First-principles data

According to r2SCAN, Ba,Ta co-doped antipolar orthorhombic Pbca Hf₀.₅Zr₀.₅O₂ with 6.25% Ba and 12.5% Ta on the cation sites (stress-free, one quasi-random Hf13Zr13Ta4Ba2O64 cell) (remark: not checked against measurements) has an energy relative to the polar o-phase (Pca2_1) of -14.8 meV per formula unit. According to HSE06 on r2SCAN+rVV10 geometries, P42/nmc tetragonal HfO₂ containing 3.12% silicon and 3.12% tin on the metal sites (stress-free, one quasi-random Hf30SiSnO64 cell) (remark: the same calculation in r2SCAN+rVV10 missed its lab check; the tetragonal cell is distorted, and is tetragonal only on average) has an energy relative to the polar o-phase (Pca2_1) of 11.3 meV per formula unit. At the r2SCAN+rVV10 level, tetragonal (P42/nmc) Hf0.5Zr0.5O2 with Y on 3.12% of the cation sites and F on 1.56% of the anion sites (stress-free, one quasi-random Zr16Hf15YO63F cell) (remark: this method missed its lab check) shows an energy relative to the polar o-phase (Pca2_1) of 52.3 meV per formula unit. At the r2SCAN level, Pbca ZrO₂ with 12.5% Al on the cation sublattice, charge-compensating vacancies on 3.12% of O sites and plane-by-plane dopant filling of adjacent cation planes perpendicular to the polar phase's c axis (stress-free, Zr28Al4O62 cell) (remark: not checked against measurements; the polar phase is strongly distorted) shows an energy relative to the polar o-phase (Pca2_1) of 30.2 meV per formula unit. At the r2SCAN level, t-ZrO₂ (space group P42/nmc) with 6.25% La on cation sites, 1.56% compensating V_O and 3.12% uncompensated V_O, each per O site (stress-free, one quasi-random Zr30La2O61 cell) (remark: the same calculation in r2SCAN+rVV10 missed its lab check) shows an energy relative to the polar o-phase (Pca2_1) of -11.1 meV per formula unit. At the LDA level, tetragonal (P42/nmc) Hf₀.₅Zr₀.₅O₂ with S on 6.25% of the anion sites (stress-free, one quasi-random Hf16Zr16O60S4 cell) (remark: the same calculation in r2SCAN+rVV10 missed its lab check; the tetragonal cell is distorted, and is tetragonal only on average) shows an energy relative to the polar o-phase (Pca2_1) of 49.6 meV per formula unit. According to HSE06 on r2SCAN+rVV10 geometries, non-polar orthorhombic (Pbcn) Hf0.5Zr0.5O2 with Se on 6.25% of the anion sites (stress-free, one quasi-random Hf16Zr16O60Se4 cell) (remark: not checked against measurements) has an energy relative to the polar o-phase (Pca2_1) of -57.5 meV per formula unit. At the r2SCAN level, Y/P co-substituted HfO₂ (monoclinic, P21/c) with cation fractions of 6.25% and 6.25%, respectively (stress-free, one quasi-random Hf28Y2P2O64 cell) (remark: not checked against measurements) shows an energy relative to the polar o-phase (Pca2_1) of -60.1 meV per formula unit. At the r2SCAN+rVV10 level, non-polar orthorhombic (Pbcn) HfO2 with Eu on 6.25% of the cation sites and compensating vacancies on 1.56% of the O sites (stress-free, one quasi-random Hf30Eu2O63 cell) (remark: not checked against measurements) shows an energy relative to the polar o-phase (Pca2_1) of 85.7 meV per formula unit. According to r2SCAN+rVV10, tetragonal (P42/nmc) ZrO2 with N on 3.12% of the anion sites and F on 3.12% of the anion sites (stress-free, Zr32O60N2F2 cell) (remark: this method missed its lab check) has an energy relative to the polar o-phase (Pca2_1) of 32.9 meV per formula unit. At the HSE06 on r2SCAN+rVV10 geometries level, tetragonal (P42/nmc) Hf0.75Zr0.25O2 with Ga on 6.25% of the cation sites and compensating vacancies on 1.56% of the O sites (stress-free, one quasi-random Hf23Zr7Ga2O63 cell) (remark: the same calculation in r2SCAN+rVV10 missed its lab check; the tetragonal cell is distorted, and is tetragonal only on average) shows an energy relative to the polar o-phase (Pca2_1) of 20.5 meV per formula unit. According to HSE06 on r2SCAN+rVV10 geometries, ZrO₂ in the tetragonal P42/nmc structure with Pr replacing 12.5% of the cations, charge-balanced by vacancies on 3.12% of the O sites (stress-free, one quasi-random Zr28Pr4O62 cell) (remark: the same calculation in r2SCAN+rVV10 missed its lab check; the polar phase is strongly distorted) has an energy relative to the polar o-phase (Pca2_1) of -22.8 meV per formula unit. According to PBEsol, Ge/Ti co-substituted Hf₀.₅Zr₀.₅O₂ (monoclinic, P21/c) with cation fractions of 3.12% and 3.12%, respectively (stress-free, one quasi-random Hf15Zr15GeTiO64 cell) (remark: not checked against measurements) has an energy relative to the polar o-phase (Pca2_1) of -55.8 meV per formula unit. At the HSE06 on r2SCAN+rVV10 geometries level, Ba/Nb co-substituted ZrO₂ (monoclinic, P21/c) with cation fractions of 3.12% and 6.25%, respectively (stress-free, one quasi-random Zr29Nb2BaO64 cell) (remark: not checked against measurements) shows an energy relative to the polar o-phase (Pca2_1) of -50.9 meV per formula unit. At the r2SCAN level, antipolar orthorhombic (Pbca) Hf0.5Zr0.5O2 with N on 1.56% of the anion sites and F on 1.56% of the anion sites (stress-free, one quasi-random Hf16Zr16O62NF cell) (remark: not checked against measurements) shows an energy relative to the polar o-phase (Pca2_1) of -12.7 meV per formula unit. At the r2SCAN+rVV10 level, the nonpolar orthorhombic Pbcn polymorph of Hf₀.₅Zr₀.₅O₂ in which Sc occupies 3.12% of the metal positions and H occupies 1.56% of the anion positions (stress-free, one quasi-random Zr16Hf15ScO63H cell) (remark: not checked against measurements) shows an energy relative to the polar o-phase (Pca2_1) of 95.4 meV per formula unit. At the r2SCAN level, Mg,W:Hf₀.₅Zr₀.₅O₂, orthorhombic Pbcn, 3.12% Mg + 3.12% W on cation sites (stress-free, one quasi-random Hf15Zr15MgWO64 cell) (remark: not checked against measurements) shows an energy relative to the polar o-phase (Pca2_1) of 25.8 meV per formula unit. At the r2SCAN level, co-substituted antipolar Pbca-Hf₀.₅Zr₀.₅O₂ with La at a cation fraction of 3.12% and F at an anion fraction of 1.56% (stress-free, one quasi-random Zr16Hf15LaO63F cell) (remark: not checked against measurements) shows an energy relative to the polar o-phase (Pca2_1) of -11.8 meV per formula unit. At the r2SCAN level, monoclinic (P21/c) HfO2 with La on 3.12% of the cation sites and H on 1.56% of the anion sites (stress-free, one quasi-random Hf31LaO63H cell) (remark: not checked against measurements) shows an energy relative to the polar o-phase (Pca2_1) of -46.8 meV per formula unit. At the HSE06 on r2SCAN+rVV10 geometries level, tetragonal P42/nmc Hf₀.₇₅Zr₀.₂₅O₂ with Ge substituting 3.12% of the cations (stress-free, one quasi-random Hf23Zr8GeO64 cell) (remark: the same calculation in r2SCAN+rVV10 missed its lab check) shows an energy relative to the polar o-phase (Pca2_1) of 32.4 meV per formula unit. According to PBEsol, Si,Ce co-doped antipolar orthorhombic Pbca HfO₂ with 6.25% Si and 6.25% Ce on the cation sites (stress-free, one quasi-random Hf28Si2Ce2O64 cell) (remark: not checked against measurements) has an energy relative to the polar o-phase (Pca2_1) of 13.8 meV per formula unit. According to HSE06 on r2SCAN+rVV10 geometries, La-substituted Pbca Hf₀.₂₅Zr₀.₇₅O₂ (antipolar orthorhombic), La/(all cations) = 12.5%, compensating O vacancy site fraction = 3.12% (stress-free, one quasi-random Zr21Hf7La4O62 cell) (remark: not checked against measurements; the polar phase is strongly distorted) has an energy relative to the polar o-phase (Pca2_1) of 7.8 meV per formula unit. At the PBEsol level, monoclinic (P21/c) Hf0.25Zr0.75O2 with Ba on 3.12% of the cation sites and compensating vacancies on 1.56% of the O sites (stress-free, one quasi-random Zr24Hf7BaO63 cell) (remark: not checked against measurements) shows an energy relative to the polar o-phase (Pca2_1) of -38.2 meV per formula unit. At the HSE06 on r2SCAN+rVV10 geometries level, terbium-doped HfO₂, monoclinic P21/c polymorph, 6.25% cation-site substitution, 1.56% of O sites vacant as compensation (stress-free, one quasi-random Hf30Tb2O63 cell) (remark: not checked against measurements) shows an energy relative to the polar o-phase (Pca2_1) of -60.5 meV per formula unit. According to HSE06 on r2SCAN+rVV10 geometries, aluminum-doped Hf₀.₇₅Zr₀.₂₅O₂, monoclinic P21/c polymorph, 12.5% cation-site substitution, 3.12% of O sites vacant as compensation (stress-free, one quasi-random Hf21Zr7Al4O62 cell) (remark: not checked against measurements) has an energy relative to the polar o-phase (Pca2_1) of -72.7 meV per formula unit. According to r2SCAN+rVV10, antipolar orthorhombic (Pbca) ZrO2 with Mg on 6.25% of the cation sites and W on 6.25% of the cation sites (stress-free, one quasi-random Zr28Mg2W2O64 cell) (remark: not checked against measurements) has an energy relative to the polar o-phase (Pca2_1) of -7.7 meV per formula unit. According to r2SCAN, La/W co-substituted ZrO₂ (monoclinic, P21/c) with cation fractions of 6.25% and 3.12%, respectively (stress-free, one quasi-random Zr29La2WO64 cell) (remark: not checked against measurements) has an energy relative to the polar o-phase (Pca2_1) of -28.5 meV per formula unit. At the HSE06 on r2SCAN+rVV10 geometries level, antipolar orthorhombic (Pbca) ZrO₂ with Mg on 3.12% of cation sites, compensating vacancies on 1.56% and uncompensated vacancies on 1.56% of O sites (stress-free, one quasi-random Zr31MgO62 cell) (remark: not checked against measurements) shows an energy relative to the polar o-phase (Pca2_1) of -2.9 meV per formula unit. At the r2SCAN level, antipolar orthorhombic (Pbca) ZrO2 with C on 1.56% of the anion sites and compensating vacancies on 1.56% of the O sites (stress-free, Zr32CO62 cell) (remark: not checked against measurements) shows an energy relative to the polar o-phase (Pca2_1) of -6.5 meV per formula unit. According to LDA, monoclinic HfO₂ (P21/c) containing La dopants clustered on neighbouring sites at 12.5% of the cation sites, with vacancies on 3.12% of the O sites compensating their charge (stress-free, Hf28La4O62 cell) (remark: not checked against measurements; the polar phase is strongly distorted) has an energy relative to the polar o-phase (Pca2_1) of -7.5 meV per formula unit. According to r2SCAN+rVV10, P42/nmc tetragonal Hf₀.₅Zr₀.₅O₂ containing 3.12% strontium and 3.12% tungsten on the metal sites (stress-free, one quasi-random Hf15Zr15SrWO64 cell) (remark: this method missed its lab check) has an energy relative to the polar o-phase (Pca2_1) of 30.8 meV per formula unit. According to r2SCAN, Sc,Mo co-doped antipolar orthorhombic Pbca HfO₂ with 12.5% Sc and 6.25% Mo on the cation sites (stress-free, one quasi-random Hf26Sc4Mo2O64 cell) (remark: not checked against measurements) has an energy relative to the polar o-phase (Pca2_1) of -3.7 meV per formula unit.